Simulation summary

Within DFT (r2SCAN), the (101) surface of Hf2Cd (I4/mmm) (ending in half a plane of Cd over Hf) is found to have a work function of 3.89 eV.